DFT results

Mn-Co-Pd compound MnCoPd2 (Pmmm, no. 47), (110)-oriented surface, 4.4 Å thick / revPBE / DOS near EF (about ±0.2 eV): 0.974 states/eV per atom / near-EF spin polarization: -60.06 % / highest spin magnetic moment among all atomic sites: 3.995 μB
ordered Hf0.5Ti0.5Si(100) slab (Pmn21, no. 31), 9.2 Å thick / PW91 / DOS near EF (about ±0.2 eV): 0.483 states/eV per atom
Ag-Cu-Al compound AgCuAl, (100) slab, about 8 Å thick, with nickel in place of the outermost silver / DFT (r2SCAN) (remark: doubtful) / DOS near EF (about ±0.2 eV): 0.335 states/eV per atom
Ru-Ni compound Ru5Ni (Pmn21, no. 31), (100)-oriented surface, 4.1 Å thick / r2SCAN+rVV10 / DOS near EF (about ±0.2 eV): 1.449 states/eV per atom
aluminum niobium nitride (AlNbN2) (R-3m, no. 166), (11-20)-oriented surface, 8.6 Å thick / DFT (LDA) / DOS near EF (about ±0.2 eV): 0.212 states/eV per atom
WPI (P63mc, no. 186), isolated sheet, 3 monolayers / PBE+D3(BJ) / DOS near EF (about ±0.2 eV): 0.380 states/eV per atom
rock-salt TiN (Fm-3m) / RPBE / DOS near EF (about ±0.2 eV): 0.423 states/eV per atom / mean Fermi speed: 7.066 10⁵ m/s
Mn-Fe-Co compound MnFeCo (Fmm2, no. 42), (100)-oriented surface, 5.5 Å thick / DFT-PBE / DOS near EF (about ±0.2 eV): 1.372 states/eV per atom / near-EF spin polarization: -16.58 % / highest spin magnetic moment among all atomic sites: 4.081 μB
L10 NiFe (P4/mmm, no. 123) / DFT-PBE / DOS near EF (about ±0.2 eV): 0.623 states/eV per atom / mean Fermi speed: 4.675 10⁵ m/s / near-EF spin polarization: -29.44 % / highest spin magnetic moment among all atomic sites: 2.565 μB [experiment: Fe0.5Ni0.5 (alloy, Fm-3m): ordered moment = 2.54 μB (single crystal, for Fe, 300 K, disordered, neutron scattering)]
titanium monosilicide (TiSi) (Cmmm, no. 65), (010)-oriented surface, 10.5 Å thick / PW91 / DOS near EF (about ±0.2 eV): 0.718 states/eV per atom
VWCN(11-20) slab (R3m, no. 160), 6.0 Å thick / DFT-PBEsol / DOS near EF (about ±0.2 eV): 0.512 states/eV per atom
MoSiC2(11-20) slab (P3m1, no. 156), 4.6 Å thick / DFT (r2SCAN) / DOS near EF (about ±0.2 eV): 0.440 states/eV per atom
Ta2WCN2 (Amm2), (010) surface, 9.2 Å film / DFT-PBEsol / DOS near EF (about ±0.2 eV): 0.582 states/eV per atom
Au-Al compound AuAl, (100) slab, about 13 Å thick, with thallium in place of the outermost aluminum / DFT (r2SCAN) / DOS near EF (about ±0.2 eV): 0.371 states/eV per atom
rock-salt lanthanum monoselenide(001) slab (Fm-3m, no. 225), 12.2 Å thick / DFT-PBEsol / DOS near EF (about ±0.2 eV): 0.678 states/eV per atom
palladium (Pd), (111)-oriented surface, 9.0 Å thick / WC / DOS near EF (about ±0.2 eV): 2.197 states/eV per atom
VHfS4 (P2/m), sheet, 1 layer / PBE+D3(BJ) / DOS near EF (about ±0.2 eV): 0.456 states/eV per atom / near-EF spin polarization: 91.31 % / highest spin magnetic moment among all atomic sites: 1.029 μB
orthorhombic palladium monosilicide(001) slab, 6.1 Å thick / DFT-PBE / DOS near EF (about ±0.2 eV): 0.447 states/eV per atom
Pd-Ni compound PdNi (R-3m, no. 166), (11-20)-oriented surface, 4.0 Å thick / DFT-PBEsol / DOS near EF (about ±0.2 eV): 1.842 states/eV per atom / near-EF spin polarization: -74.87 % / highest spin magnetic moment among all atomic sites: 0.955 μB
ScS, (110) film, about 9 Å thick, with La for the outermost Sc / rVV10 / DOS near EF (about ±0.2 eV): 0.755 states/eV per atom
L12 AlFe3(111) slab, 6.2 Å thick / DFT-PBEsol / DOS near EF (about ±0.2 eV): 1.188 states/eV per atom / highest spin magnetic moment among all atomic sites: 2.174 μB
WMo (Cmme), (010) surface, 6.7 Å film / DFT (r2SCAN) / DOS near EF (about ±0.2 eV): 0.751 states/eV per atom
Ti5CN4(010) slab (Immm, no. 71), 8.5 Å thick / DFT (r2SCAN) / DOS near EF (about ±0.2 eV): 0.361 states/eV per atom
In-Pb compound InPb, (010) slab, ~10 Å thick ({110} of the parent cubic lattice) / DFT (LDA) (remark: doubtful) / DOS near EF (about ±0.2 eV): 0.523 states/eV per atom
TaTiSi2 (Cmmm) / DFT-PBE / DOS near EF (about ±0.2 eV): 0.509 states/eV per atom
1T-titanium diselenide (P-3m1, no. 164), isolated sheet, thickness 1 layer / LDA (VWN) / DOS near EF (about ±0.2 eV): 0.333 states/eV per atom
Ta5NbC3N3 (Amm2), (010) surface, 13.6 Å film / DFT (r2SCAN) / DOS near EF (about ±0.2 eV): 0.288 states/eV per atom
CrB-type niobium monoboride(001) slab, 4.7 Å thick / DFT-PBE / DOS near EF (about ±0.2 eV): 0.384 states/eV per atom
alpha-titanium monoxide(010) slab, 8.2 Å thick / DFT (LDA) / DOS near EF (about ±0.2 eV): 0.411 states/eV per atom
vacancy-ordered double perovskite Rb2WCl6(111) slab, 5.7 Å thick / DFT-PBE / DOS near EF (about ±0.2 eV): 1.314 states/eV per atom
NiAs-type NiBi (P63/mmc), (10-10) surface, 3.6 Å film / DFT (r2SCAN) / DOS near EF (about ±0.2 eV): 1.210 states/eV per atom
ordered Zr0.5Ti0.5C (R-3m, no. 166) / DFT-PBE / DOS near EF (about ±0.2 eV): 0.151 states/eV per atom / mean Fermi speed: 5.530 10⁵ m/s